First-principles data

tantalum(IV) selenide (TaSe2) (space group #187), Ga dopant on a Ta site (Ga_Ta) (site 1 of 3), 25% Ga doping / HSEsol / N(E) within ~0.4 eV of E_F 0.539 states/eV per atom
LiBa3Nb2O9 (space group #164), neutral Li-on-Ba antisite (Li_Ba) (site 1 of 2), 45-atom supercell, referenced to the pure elements / HSE06 (remark: doubtful: it includes the strain energy of another functional's geometry) / E_f 5.77 eV
Mg2WPd9 (space group #123) / HISS / computed band gap 0.00 eV
Mn2CoO6 (space group #162), 2D sheet, 1-layer-thick film / rev-vdW-DF2+SOC / largest local magnetic moment (spin contribution) 2.642 μ_B / max. abs. orbital moment on a single atom 0.019 μ_B
La2YPt2 (space group P4/mbm), neutral Y-on-Pt antisite, 30-atom cell / SG4 / N(E) within ~0.4 eV of E_F 1.030 states/eV per atom
ThPtAl (space group P-62m), (10-10) surface, 6.2 Å film / r2SCAN / N(E) within ~0.2 eV of E_F 0.932 states/eV per atom
ordered In0.625Ga0.375Se (space group #6), neutral vacant Ga site (Va_Ga) (site 1 of 3), 32-atom supercell / HSE06+D3(BJ) (remark: doubtful) / computed largest energy gap near the Fermi level 0.617 eV / total magnetization of the cell 0.500 μ_B / largest local magnetic moment (spin contribution) 0.048 μ_B
Sc3BSn (space group #166), Pb dopant on a Sn site (Pb_Sn), 1/7 substitution / PBEsol / energy of substitution 0.43 eV
In2HfSiO7(010) slab (space group #8), film thickness 4.4 Å / r2SCAN / surface energy γ 1.28 J m⁻²
TiMo2S3Se3 (space group #8), P dopant on a S site (P_S) (next to 1 Mo and 2 Ti), 1/9 substitution / LDA (remark: doubtful: it includes the strain energy of another functional's geometry) / energy of substitution 2.08 eV
ZrNbN(100) slab (space group #129), film thickness 8.2 Å / HSE06 / WF 3.11 eV
Ba3Si2As4 (space group C2/c) / r²SCAN+rVV10 / computed largest energy gap near the Fermi level 1.017 eV / computed HOMO-LUMO energy gap ΔE_HL 1.017 eV
ordered AgTe0.5S1.5(010) slab (space group #9), film thickness 11.4 Å / HSE06 / average nearest-neighbor distance ⟨d_NN⟩ 2.419 Å / geometric slab thickness excluding atomic radii 10.55 Å / closest atom–atom distance 2.342 Å
Cd4S3Se (space group C2/m), (010) surface, 5.8 Å film / PBEsol / computed band gap 0.00 eV
AgCu5P (space group #123) / GAM / N(E) within ~0.4 eV of E_F 0.320 states/eV per atom
ordered Zr0.5Ti0.5SiSe (space group #99), neutral Si-on-Se antisite (Si_Se) (4-fold site), 24-atom supercell, referenced to the pure elements / PBEsol / E_f 1.74 eV